Simulation summary

| Compound | Space group | System | Theory | Remark | Substitution energy [eV] |
|---|---|---|---|---|---|
| manganese monotelluride | I-4m2, no. 119 | Sb_Te defect, 1 out of 16 | vdW-DF-C09 | doubtful: it includes the strain energy of another functional's geometry | 1.65 |
| δ′-dititanium nitride | - | F_N defect, 1 out of 10 | HSE06 | - | 1.56 |
| Ca2Au3InGa4 | P-4m2, no. 115 | Tl_In defect, 1 out of 4 | MACE-MPA-0 (machine-learned potential) | - | 0.54 |
| ordered Rb0.5Na0.5MgBi | P4mm, no. 99 | Be_Mg defect, 1 out of 8 | r2SCAN | - | 1.72 |
| Pb3Sn2S3Te2 | Cm, no. 8 | Se_S defect (next to 5 Pb and 1 Sn), 1 out of 9 | HSE06 | doubtful: it includes the strain energy of another functional's geometry | -0.11 |
| HfSn2Se6 | R-3 | P substituting for Se, 1 in 24 | HSE06+D3(BJ) | doubtful: it includes the strain energy of another functional's geometry | 2.38 |
| moissanite-6H (carborundum) | - | Cr_Si defect (site 3 of 3), 1 out of 24 | r2SCAN+rVV10 | - | 2.49 |
| hafnium triselenide | P2_1/m, no. 11 | Be_Se defect (site 3 of 3), 1 out of 24 | PET-OMat-S (machine-learned potential) | doubtful: it includes the strain energy of another functional's geometry | 1.35 |
| cubic barium silicide | - | Nb_Si defect, 1 out of 16 | HSE06 | doubtful: it includes the strain energy of another functional's geometry | 1.82 |
| epsilon-iron monosilicide | P2_13, no. 198 | Mo_Si defect, 1 out of 16 | r2SCAN+rVV10 | doubtful: the cells may be in different spin or electronic states, so their differences needn't come from the stated change | 1.65 |
| Fe4CoGa2 | R-3m | Mn substituting for Fe (next to 3 Co, 7 Fe and 4 Ga), 1 in 16 | SevenNet-0 (machine-learned potential) | - | 0.26 |
| PdHgRh2O6 | Cmmm, no. 65 | N_O defect (2-fold site), 1 out of 18 | HSE06 | - | 2.57 |
| chalcopyrite copper aluminium ditelluride | - | Ir_Cu defect, 1 out of 8 | r2SCAN | doubtful | 2.33 |
| AgS2 | Fmmm, no. 69 | Hg_Ag defect, 1 out of 10 | rVV10 | - | 0.58 |
| IrGe4 | P3_121, no. 152 | Re_Ir defect, 1 out of 6 | N12 | doubtful: it includes the strain energy of another functional's geometry | 1.63 |
| Ca8As5Se | I-4, no. 82 | Bi_As defect (site 1 of 2), 1 out of 10 | PET-OMat-S (machine-learned potential) | - | 0.95 |
| InAl5P4Sb2 | P1, no. 1 | Si_P defect (site 2 of 4), 1 out of 12 | HSE06 | doubtful: it includes the strain energy of another functional's geometry | 1.91 |
| Li2ZnSi | P-3m1 | Ga substituting for Zn, 1 in 18 | optB86b-vdW | doubtful: it includes the strain energy of another functional's geometry | 0.16 |
| YZr3N4 | Pm-3m, no. 221 | Sc_Zr defect, 1 out of 12 | r2SCAN | doubtful | -0.52 |
| A15 Ti3Ir | - | Re_Ir defect, 1 out of 8 | HSE06 | - | 2.09 |
| NaGeSbO5 | C2/c, no. 15 | S_O defect (site 2 of 3), 1 out of 20 | r2SCAN+D3(BJ) | doubtful: it includes the strain energy of another functional's geometry | 3.11 |
| Ta3AlC2 | P6_3/mmc, no. 194 | Li_Al defect, 1 out of 8 | PET-OMat-S (machine-learned potential) | - | 1.27 |
| PbSnS2 | R-3m | Sb substituting for Sn, 1 in 7 | optB88-vdW | doubtful | 1.28 |
| ordered CaGa0.5Al0.5 | Cmcm, no. 63 | In_Ga defect, 1 out of 8 | HSE06 | doubtful: it includes the strain energy of another functional's geometry | 0.14 |
| La2Pd3ZnGe4 | C222, no. 21 | Sn_Ge defect (site 2 of 3), 1 out of 12 | r2SCAN | - | 0.22 |
| rock-salt ScSe | Fm-3m | Co substituting for Sc, 1 in 16 | r2SCAN | doubtful | 1.73 |
| InVO4 | Cmcm | Na substituting for In, 1 in 6 | PBEsol | - | 4.09 |
| ordered Zn2Sn0.5Ge0.5O4 | I-4m2, no. 119 | Sb_Zn defect, 1 out of 8 | LDA | doubtful: it includes the strain energy of another functional's geometry | 2.85 |
| kurgantaite (SrCaH2B5O10Cl) | - | Si_B defect (site 5 of 5), 1 out of 10 | PBEsol | - | 2.87 |
| L12 Pd3Sn | - | Re_Pd defect, 1 out of 24 | SevenNet-0+D3(BJ) (machine-learned potential) | - | 2.34 |
| CaMn2SnO6 | R3, no. 146 | Cd_Mn defect (site 2 of 2), 1 out of 8 | r2SCAN+rVV10 | - | 1.69 |
| tetragonal AISe | - | Ta_Ag defect, 1 out of 8 | r2SCAN | - | 2.38 |